With RPBE//rev-vdW-DF2, we obtain for RhCl(CO)<sub>2</sub>* on CO-precovered Rh(211), 7.5 CO nm⁻² (simulation cell of 1.07 nm² in the surface plane) (remark: the same calculation in rev-vdW-DF2 missed its lab check on clean surfaces; an adsorbed state may be short-lived; it may split as it lands) a change in E<sub>ads</sub> with respect to the pristine surface (positive = less strongly bound) of 1.80 eV.
Calculations on NH<sub>2</sub>NH on MeCp-covered Ru(0001) (MeCp coverage 1.9 nm⁻²) (simulation cell of 1.59 nm² in the surface plane) with optB88-vdW//rev-vdW-DF2 (remark: the same calculation in rev-vdW-DF2 missed its lab check on clean surfaces; the clean surface's cell may differ in width) yield a change in E<sub>ads</sub> with respect to the pristine surface (positive = less strongly bound) of 0.39 eV.
With RPBE//rev-vdW-DF2, we obtain for CH<sub>3</sub>CH<sub>2</sub>OH adsorbed on the (111) face of iridium with an existing adlayer of 3.1 acac/nm² (1.61 nm² cell, acac: acetylacetonate) (remark: the same calculation in rev-vdW-DF2 missed its lab check on clean surfaces; the layer has a lower arrangement that the search missed; the search may have missed a lower arrangement of the layer; the clean surface's cell may differ in width) a change in E<sub>ads</sub> with respect to the pristine surface (positive = less strongly bound) of 1.11 eV.
Calculations on SiH<sub>2</sub>I<sub>2</sub> on Co/Si-terminated CoSi(100) with preadsorbed Cp (1.9 nm⁻²) (simulation cell of 1.56 nm² in the surface plane) with r2SCAN+rVV10//rev-vdW-DF2 (remark: the same calculation in rev-vdW-DF2 missed its lab check on clean surfaces; it may split as it lands; an adsorbate has partly split; an adsorbed state may be short-lived; the slab's lower magnetic state isn't used; the clean surface's cell may differ in width) yield a change in E<sub>ads</sub> with respect to the pristine surface (positive = less strongly bound) of 0.02 eV.
Calculations on atomic I adsorbed on Ni/Si-terminated NiSi(111) precovered with 0.6 iPr-dad per nm² (1.54 nm² cell, iPr-dad: 1,4-diisopropyl-1,4-diazabutadiene) with RPBE//rev-vdW-DF2 (remark: the same calculation in rev-vdW-DF2 missed its lab check on clean surfaces; the clean surface's cell may differ in width) yield a change in E<sub>ads</sub> with respect to the pristine surface (positive = less strongly bound) of -0.03 eV.